Calculated properties

- MgB2GeO6 [R-3]: SevenNet-l3i5 (machine-learned potential) C44 61.54 GPa, isotropic Poisson ratio (VRH) 0.244